According to r2SCAN, Ba2Mg6AgAl [R-3m] has a compression modulus of 32 GPa. At the r2SCAN level, Sc3Zn2Ga3 [Cmcm] shows a compression modulus of 90 GPa. According to r2SCAN, LaYGaSi [Amm2] has a compression modulus of 69 GPa. According to r²SCAN+rVV10, LaYAu2Bi4 [P4mm] has a compression modulus of 69 GPa. According to r2SCAN, Ni5B3 [I4/mcm] has a compression modulus of 271 GPa. According to r²SCAN+rVV10, Ta2W2O11 [R-3m] has a compression modulus of 59 GPa. According to r2SCAN, Sc3S2 [R-3m] has a compression modulus of 89 GPa. According to r2SCAN, LaPtIn5 [P4/mmm] has a compression modulus of 71 GPa.